Simulation summary

- dissociation of adsorbed O₂ into 2 adsorbed O atoms on Rh(111) at an O precoverage of 9.9 nm⁻², A = 1.01 nm²: harmonic transition-state theory on optB88-vdW//rev-vdW-DF2 (remark: the same calculation in rev-vdW-DF2 missed its lab check on clean surfaces' barriers; the layer rearranges into a higher form than its reference, and a lower one may exist; the search may have missed a lower arrangement of the layer) log10 of the reverse rate constant in s⁻¹ at 300 °C, per site at unit coverages -5.1
- reaction Ru(MeCp)2* → Ru(cyclo[C(CH2)CHCHCHCH])(MeCp)* + H* on Ru(0001): harmonic transition-state theory on rev-vdW-DF2 (remark: this method missed its lab check on barriers; an adsorbate's ring lies on the surface, and has nearly left its metal) log10 of the reverse rate constant in s⁻¹ at 300 °C, per site at unit coverages -7.2
- splitting of surface-bound Al(CH₃)₂Cl into surface-bound Al(CH₃)₂ and Cl on the Al/Ni-terminated (110) face of NiAl already carrying 7.5 CH₃ adsorbates per square nanometer, A = 0.94 nm²: harmonic transition-state theory on optB88-vdW//rev-vdW-DF2 (remark: the same calculation in rev-vdW-DF2 missed its lab check on clean surfaces' barriers; the layer rearranges into a higher form than its reference, and a lower one may exist; an adsorbed state may be short-lived; the layer has a lower arrangement that the search missed; the barrier may be far too high, as the path may not begin at the reactant's lowest pose) log10 of the reverse rate constant in s⁻¹ at 300 °C, per site at unit coverages 3.8
- the reaction CO2* → CO* + O* on Al-terminated RuAl(100) precovered with 11.2 CO per nm², 1.07 nm² cell: harmonic transition-state theory on r2SCAN+rVV10//rev-vdW-DF2 (remark: the same calculation in rev-vdW-DF2 missed its lab check on clean surfaces' barriers; the layer rearranges into a higher form than its reference, and a lower one may exist) log10 of the reverse rate constant in s⁻¹ at 300 °C, per site at unit coverages 10.0, base-10 logarithm of the reaction probability per incident gas molecule at 300 °C, if not blocked by the layer -7.6